FeCo4Pt5 (110) (Pmmm, #47) (film thickness 8.6 Å) was studied in HSE06 (remark: doubtful: it includes the strain energy of another functional's geometry), where its E_surf equals 1.59 J m⁻².